Calculated properties

DFT-PBEsol gives the band of the bend of OH bonded to Hf and Zr (the highest in wavenumber of 3 such; one mode per cell) at the reacting site after the step Zr-O-H* + HfCl4 → Zr-O-HfCl3* + HCl (earlier: ZrCl4 binds at O-H and loses Cl as HCl, then H2O replaces the grafted group's Cl with OH, releasing HCl (three times)) on (101)-oriented alpha-cristobalite SiO2 with 4.9 Q3 Si-OH surface sites per nm² (1.6 nm² cell) (remark: not checked against measurements; the product may have lower forms; rough, from few k-points) a per-cell infrared absorption intensity summed over x and y in the surface plane of 380 km/mol.